HISS predicts that a Si vacancy with added 3 H near the interface of pseudomorphic Si0.75Ge0.25 on Si(001) (at a depth of 3.4 Å in the Si from interface 1) (remark: one site in one model; one charge is only metastable; the same calculation in HSE06 missed its lab check) has a +1/0 CTL relative to the Si$_{0.75}$Ge$_{0.25}$ VBM of -0.02 eV.
PBEsol ΔSCF on r²SCAN geometries gives the ($\mathrm{Ta_{Zr}}$ + $\mathrm{Sr_{Zr}}$) complex in monoclinic ZrO$_2$ (P2$_1$/c) (charge -1, atom: Ta with 7 O at 1.91 to 2.25 Å, part of the defect) (remark: such values missed their lab check, which had only other elements; the frozen core may make Ta's shifts 10 to 20% too large) a ΔE$_B$(Ta 4f) relative to Ta_Zr (q = +1) of -0.52 eV.